When the reaction Si-O + HBr → Si-Br + H-O of one molecule with one Si-O bond in porous methylated silica glass (SiCOH) containing two CH3 groups per three Si (modeled by Si27C18O45H54) (site selected as typical, Si–O distance 1.62 Å, first shell of 3 O and 1 C for the attacked Si and 2 Si for the leaving O, Si–O–Si = 141°) is calculated with PBE0-D3(BJ) on r²SCAN+rVV10 geometries (remark: not checked against measurements; the glass is a bond-switching model), the encounter complex energy relative to the infinitely separated molecule and glass is -0.37 eV.
We ran rev-vdW-DF2 on r²SCAN+rVV10 geometries on the reaction B-C + NH3 → B-NH2 + H-C of one molecule with one B-C bond in Si28B24N54C8H10 model of amorphous SiBCN with 8 at.% hydrogen (one representative bond, d(B–C) = 1.57 Å, attacked B bound to 2 N + 1 C, leaving C to 2 B + 2 Si, angles to the bond at C = 108°, 113°, 114°) (remark: not checked against measurements; the glass is a bond-switching model; this glass's gap and easiest reactions may be those of defects) and found that its encounter complex energy relative to the infinitely separated molecule and glass is -0.24 eV.
We ran PBE0-D3(BJ) on r²SCAN+rVV10 geometries on the reaction Si-O + HF → Si-F + H-O of one molecule with one Si-O bond in amorphous Si36F8O68 representing fluorosilicate glass (SiOF) with 7 at.% F (attack at the Si of one SiO4 unit, 1.62 Å bond taken as typical, leaving O shared by 2 Si with a bridging angle of 142°) (remark: not checked against measurements; the glass is a bond-switching model) and found that its encounter complex energy relative to the infinitely separated molecule and glass is -0.41 eV.
We ran r²SCAN+rVV10 on the reaction Si-H + CH3OH → Si-OCH3 + H2 of one molecule with one Si-H bond in amorphous SiCN:H with a hydrogen content of 39 at.% (simulation cell Si36N22C28H54) (at one 1.49 Å Si–H bond selected for a low transition-state energy, attacked Si coordinated by 1 H, 2 N and 1 C, leaving H by 1 Si) (remark: not checked against measurements; the glass is a bond-switching model) and found that its encounter complex energy relative to the infinitely separated molecule and glass is -0.59 eV.
When the reaction Si-N + H2O → Si-OH + H-N of one molecule with one Si-N bond in amorphous-phase Si2N2O (attack at Si bearing 1 O and 3 N, on one 1.87 Å bond picked for its low-lying product, the leaving N shared by 3 Si at 89° and 153° to the bond) is calculated with rev-vdW-DF2 on r²SCAN+rVV10 geometries (remark: not checked against measurements; a learned potential made the glass), the encounter complex energy relative to the infinitely separated molecule and glass is -0.40 eV.
We ran rev-vdW-DF2 on r²SCAN+rVV10 geometries on the reaction Si-C + HF → Si-F + H-C of one molecule with one Si-C bond in non-crystalline SiC hydrogenated to 42 at.% H (cell formula Si40C44H60) (site: one bond selected for low TS energy, length: 1.9 Å, attacked Si neighbours: 4 C, leaving C neighbours: 4 Si, angles to the bond at C: 86°, 121°, 122°) (remark: not checked against measurements; the glass is a bond-switching model) and found that its encounter complex energy relative to the infinitely separated molecule and glass is -0.35 eV.
We ran r²SCAN on r²SCAN+rVV10 geometries on the reaction Si-H + H2S → Si-SH + H2 of one molecule with one Si-H bond in hydrogenated amorphous silicon nitride (SiN:H) with 20% H (modelled as Si44N62H26) (at one 1.47 Å bond picked for a low transition state, with the attacked Si bonded to 1 H and 3 N, and the leaving H to 1 Si) (remark: not checked against measurements; the glass is a bond-switching model) and found that its encounter complex energy relative to the infinitely separated molecule and glass is -0.40 eV.
We ran r²SCAN on r²SCAN+rVV10 geometries on the reaction B-O + HCl → B-Cl + H-O of one molecule with one B-O bond in Si28B6P4O75 model of BPSG with three B and two P for every 14 Si (for one 1.37 Å B–O bond chosen for a low-energy transition state, attacked B bonded to 3 O, leaving O bonded to 1 B and 1 Si with a bond angle of 118°) (remark: not checked against measurements; the glass is a bond-switching model) and found that its encounter complex energy relative to the infinitely separated molecule and glass is -0.33 eV.
We ran PBE0-D3(BJ) on r²SCAN+rVV10 geometries on the reaction Si-C + NH3 → Si-NH2 + H-C of one molecule with one Si-C bond in Si40O40N18C10H14 model of amorphous SiOCN with 11 at.% hydrogen (local environment of one typical 1.86 Å bond: 2 O, 1 N and 1 C around the attacked Si, 2 H and 2 Si around the departing C, with angles of 109°, 110° and 112° to the bond at the latter) (remark: not checked against measurements; the glass is a bond-switching model) and found that its encounter complex energy relative to the infinitely separated molecule and glass is -0.59 eV.
We ran rev-vdW-DF2 on r²SCAN+rVV10 geometries on the reaction Si-O + HF → Si-F + H-O of one molecule with one Si-O bond in P-doped amorphous SiO2 (PSG) with eight Si atoms for every P atom (simulation cell Si32P4O74) (for one 1.63 Å Si–O bond selected for low product energy, attacked Si coordinated by 4 O, leaving O by 2 Si, Si–O–Si angle 156°) (remark: not checked against measurements; the glass is a bond-switching model) and found that its encounter complex energy relative to the infinitely separated molecule and glass is 0.12 eV.